Calculated properties

HSE06 gives an As DB (neighbors: 2 Ga, 1 In) with H added, close to the interface between Al2O3 and In0.5Ga0.5As(110) (0.6 Å below interface 1 on the In0.5Ga0.5As side, top Al2O3/In0.5Ga0.5As(110) interface) (remark: one site in one model; one charge is only metastable; a lower structure may be missing; this method missed its lab check) an Et − Ev (+1/0), In0.5Ga0.5As of -0.23 eV.